Computed values

amorphous ternary oxide containing indium and gallium in a mole ratio of 1 to 2, Ga atom (bonded to 4 O; 3.70 Å from the defect) at an O vacancy (charge +2; the missing O was bonded to 2 In and 1 Ga; nearest metals Ga at 2.1 Å, In at 2.2 Å, In at 2.4 Å, Ga at 2.9 Å and Ga at 3.4 Å) / LAK on r²SCAN geometries (remark: such values missed their lab check; a learned potential made the glass; the sign means little, as η is near 1) / quadrupole coupling C_Q of ⁷¹Ga -15.3 MHz
amorphous In-Ga-Zn oxide (In:Ga:Zn = 2:3:1), Ga atom (bonded to 5 O; 2.82 Å from the defect) at an O vacancy with one H 2.9 Å away (charge -1; as H on metal; the missing O was bonded to 1 In and 2 Ga; the metals nearest to the vacant site are Ga at 1.4 Å, Ga at 1.6 Å, In at 2.2 Å, Ga at 2.8 Å and Ga at 3.5 Å) / HSE06 on r²SCAN geometries (remark: such values missed their lab check; a learned potential made the glass; metals trap two of the electrons, and in HSE06 such forms are almost never as stable as charge +1) / quadrupole coupling C_Q of ⁷¹Ga -16.6 MHz
amorphous Ga₂O₃, Ga atom (bonded to 5 O; 3.62 Å from the defect) at interstitial H (charge +1; as a hydroxyl; nearest metals Ga at 2.5 Å, Ga at 2.5 Å, Ga at 2.6 Å, Ga at 2.8 Å and Ga at 2.8 Å) / LAK on r²SCAN geometries (remark: such values missed their lab check; a learned potential made the glass) / quadrupole coupling C_Q of ⁷¹Ga 27.8 MHz
amorphous In-Ga oxide (In:Ga = 2:1), Ga atom (bonded to 4 O; 2.83 Å from the defect) at interstitial H (charge -1; as H on metal; nearest metals In at 1.8 Å, Ga at 2.5 Å, Ga at 2.8 Å, Ga at 2.9 Å and Ga at 3.0 Å) / HSE06 on r²SCAN geometries (remark: such values missed their lab check; a learned potential made the glass; usually not the lowest form at this charge; includes a lasting rearrangement of the glass) / quadrupole coupling C_Q of ⁷¹Ga 21.3 MHz
amorphous ternary oxide containing gallium and zinc in a mole ratio of 5 to 1, Ga atom (bonded to 4 O; 3.87 Å from the defect) at an O vacancy with one H 2.1 Å away (charge -1; as H on metal; the missing O was bonded to 3 Ga; the metals nearest to the vacant site are Ga at 1.5 Å, Ga at 1.6 Å, Ga at 2.1 Å, Ga at 3.2 Å and Zn at 3.3 Å) / HSE06 on r²SCAN geometries (remark: such values missed their lab check; a learned potential made the glass; metals trap two of the electrons) / quadrupole coupling C_Q of ⁷¹Ga 21.6 MHz
amorphous Ga-Zn oxide (Ga:Zn = 1:5), Ga atom (bonded to 4 O; 3.88 Å from the defect) at an O vacancy holding one H (charge -1; as H on metal; the missing O was bonded to 4 Zn; nearest metals Zn at 1.6 Å, Zn at 1.7 Å, Zn at 1.7 Å, Zn at 2.2 Å and Zn at 3.5 Å) / HSE06 on r²SCAN geometries (remark: such values missed their lab check; a learned potential made the glass; metals trap two of the electrons, and in HSE06 such forms are almost never as stable as charge +1) / quadrupole coupling C_Q of ⁷¹Ga 29.6 MHz
amorphous InGaZnO_x (In/Ga/Zn molar ratio 3/2/1), Ga atom (bonded to 5 O; to 6 O without the defect; 3.54 Å from the defect) at interstitial H (charge -1; as H on metal; nearest metals Zn at 1.8 Å, In at 1.8 Å, In at 2.7 Å, Zn at 3.3 Å and Zn at 3.3 Å) / LAK on r²SCAN geometries (remark: such values missed their lab check; a learned potential made the glass; usually not the lowest form at this charge) / quadrupole coupling C_Q of ⁷¹Ga -24.5 MHz
amorphous InGaZnO_x (In/Ga/Zn molar ratio 1/4/1), Ga atom (bonded to 4 O; 3.51 Å from the defect) at an O vacancy (charge 0; the missing O was bonded to 3 Ga; nearest metals Ga at 1.5 Å, Ga at 1.7 Å, Ga at 2.5 Å, Ga at 3.3 Å and Ga at 3.5 Å) / r2SCAN (remark: such values missed their lab check; a learned potential made the glass) / quadrupole coupling C_Q of ⁷¹Ga 21.5 MHz / field-gradient asymmetry η 0.23
amorphous ternary oxide containing gallium and zinc in a mole ratio of 1 to 1, Ga atom (bonded to 4 O at 1.82 to 1.90 Å) (the lower in coupling of 2 such), defect-free, quenched sample 7 / r²SCAN with semicore states (remark: such values missed their lab check; a learned potential made the glass) / quadrupole coupling C_Q of ⁷¹Ga 23.9 MHz
amorphous InGaZnO_x (In/Ga/Zn molar ratio 1/1/2), Ga atom (bonded to 4 O; 3.01 Å from the defect) at an O vacancy holding two H (charge 0; as two H on metals; the missing O was bonded to 1 Ga and 2 Zn; nearest metals Ga at 1.9 Å, Zn at 1.9 Å, Zn at 2.1 Å, Zn at 3.1 Å and Ga at 3.3 Å) / HSE06 on r²SCAN geometries (remark: such values missed their lab check; a learned potential made the glass) / quadrupole coupling C_Q of ⁷¹Ga -17.2 MHz
amorphous In-Ga oxide (In:Ga = 1:1), Ga atom (bonded to 5 O; 3.58 Å from the defect) at an O vacancy (charge +2; the missing O was bonded to 1 In and 3 Ga; nearest metals Ga at 2.2 Å, Ga at 2.3 Å, Ga at 2.3 Å, In at 2.7 Å and Ga at 3.0 Å) / r2SCAN (remark: such values missed their lab check; a learned potential made the glass) / quadrupole coupling C_Q of ⁷¹Ga -13.3 MHz / field-gradient asymmetry η 0.70
amorphous ternary oxide containing gallium and zinc in a mole ratio of 1 to 2, Ga atom (bonded to 4 O; 3.21 Å from the defect) at an O vacancy holding two H (charge 0; as two H on metals; the missing O was bonded to 1 Ga and 3 Zn; nearest metals Zn at 2.0 Å, Ga at 2.2 Å, Zn at 2.3 Å, Zn at 2.3 Å and Ga at 3.3 Å) / HSE06 on r²SCAN geometries (remark: such values missed their lab check; a learned potential made the glass) / quadrupole coupling C_Q of ⁷¹Ga -3.2 MHz
amorphous In-Ga-Zn oxide (In:Ga:Zn = 1:3:6), Ga atom (bonded to 4 O at 1.81 to 1.91 Å), defect-free, quenched sample 5 / r²SCAN with semicore states (remark: such values missed their lab check; a learned potential made the glass; the sign means little, as η is near 1) / quadrupole coupling C_Q of ⁷¹Ga -19.4 MHz
amorphous ternary oxide containing indium and gallium in a mole ratio of 1 to 5, Ga atom (bonded to 4 O at 1.82 to 1.89 Å) (the highest in coupling of 4 such), defect-free, quenched sample 4 / r²SCAN with semicore states (remark: such values missed their lab check; a learned potential made the glass) / quadrupole coupling C_Q of ⁷¹Ga 18.4 MHz
amorphous In-Ga-Zn oxide (In:Ga:Zn = 1:3:2), Ga atom (bonded to 4 O; 2.44 Å from the defect) at interstitial H (charge +1; as a hydroxyl; nearest metals Ga at 2.4 Å, In at 2.6 Å, Ga at 2.7 Å, Zn at 2.9 Å and Ga at 3.2 Å) / HSE06 on r²SCAN geometries (remark: such values missed their lab check; a learned potential made the glass) / quadrupole coupling C_Q of ⁷¹Ga -18.3 MHz
amorphous In-Ga-Zn oxide (In:Ga:Zn = 2:1:1), Ga atom (with a share of the trapped electrons; neighbours O at 1.87, 1.95 and 1.96 Å; nearest metal In at 2.66 Å; 1.62 Å from the defect) at an O vacancy with one H 2.3 Å away (charge -1; as H on metal; the missing O was bonded to 1 In, 1 Ga and 1 Zn; the metals nearest to the vacant site are Ga at 1.6 Å, In at 1.8 Å, Zn at 2.6 Å, Zn at 2.9 Å and Ga at 3.4 Å) / r2SCAN (remark: such values missed their lab check; a learned potential made the glass; metals trap two of the electrons, and in HSE06 such forms are almost never as stable as charge +1) / quadrupole coupling C_Q of ⁷¹Ga -24.5 MHz / field-gradient asymmetry η 0.75
amorphous ternary oxide containing gallium and zinc in a mole ratio of 2 to 1, Ga atom (bonded to 4 O at 1.83 to 1.87 Å) (the lower in coupling of 2 such), defect-free, quenched sample 5 / r²SCAN with semicore states (remark: such values missed their lab check; a learned potential made the glass) / quadrupole coupling C_Q of ⁷¹Ga -14.3 MHz
amorphous InGaZnO_x (In/Ga/Zn molar ratio 3/1/2), Ga atom (bonded to 5 O; 3.51 Å from the defect) at interstitial H (charge -1; as H on metal; nearest metals Ga at 1.7 Å, In at 1.9 Å, In at 2.3 Å, Zn at 3.2 Å and Ga at 3.5 Å) / LAK on r²SCAN geometries (remark: such values missed their lab check; a learned potential made the glass; usually not the lowest form at this charge; the sign means little, as η is near 1) / quadrupole coupling C_Q of ⁷¹Ga -7.9 MHz
reduced-density amorphous InGaZnO₄ (ρ = 5.53 g cm⁻³), Ga atom (bonded to 4 O; to 5 O without the defect; 2.42 Å from the defect) at an O vacancy (charge 0; the missing O was bonded to 2 In and 2 Ga; nearest metals Ga at 1.8 Å, In at 1.9 Å, Ga at 2.4 Å, In at 2.6 Å and Ga at 3.4 Å) / HSE06 on r²SCAN geometries (remark: such values missed their lab check; a learned potential made the glass) / quadrupole coupling C_Q of ⁷¹Ga -21.2 MHz
amorphous InGaZnO_x (In/Ga/Zn molar ratio 1/2/1), Ga atom (bonded to 4 O; 3.70 Å from the defect) at interstitial H (charge -1; as H on metal; nearest metals Zn at 1.6 Å, Zn at 1.8 Å, Zn at 2.9 Å, In at 3.3 Å and Ga at 3.5 Å) / LAK on r²SCAN geometries (remark: such values missed their lab check; a learned potential made the glass; usually not the lowest form at this charge; includes a lasting rearrangement of the glass) / quadrupole coupling C_Q of ⁷¹Ga -9.5 MHz
amorphous In-Ga-Zn oxide (In:Ga:Zn = 5:1:3), Ga atom (bonded to 4 O; 3.37 Å from the defect) at an O vacancy holding one H (charge +1; as H on metal; the missing O was bonded to 3 In and 1 Zn; nearest metals Zn at 1.9 Å, In at 2.1 Å, In at 2.2 Å, In at 2.8 Å and Zn at 3.0 Å) / HSE06 on r²SCAN geometries (remark: such values missed their lab check; a learned potential made the glass) / quadrupole coupling C_Q of ⁷¹Ga -20.2 MHz
amorphous In-Ga-Zn oxide (In:Ga:Zn = 4:1:1), Ga atom (bonded to 4 O; 3.20 Å from the defect) at an O vacancy (charge +2; the missing O was bonded to 2 In, 1 Ga and 1 Zn; nearest metals Zn at 2.2 Å, Ga at 2.3 Å, In at 2.5 Å, In at 2.5 Å and Ga at 3.2 Å) / LAK on r²SCAN geometries (remark: such values missed their lab check; a learned potential made the glass; includes a lasting rearrangement of the glass) / quadrupole coupling C_Q of ⁷¹Ga 13.5 MHz
amorphous InGaZnO_x (In/Ga/Zn molar ratio 5/1/6), Ga atom (bonded to 4 O; 3.71 Å from the defect) at interstitial H (charge -1; as H on metal; nearest metals Zn at 1.6 Å, In at 2.6 Å, Zn at 2.7 Å, Ga at 3.1 Å and Zn at 3.1 Å) / LAK on r²SCAN geometries (remark: such values missed their lab check; a learned potential made the glass; usually not the lowest form at this charge; includes a lasting rearrangement of the glass; the sign means little, as η is near 1) / quadrupole coupling C_Q of ⁷¹Ga 23.6 MHz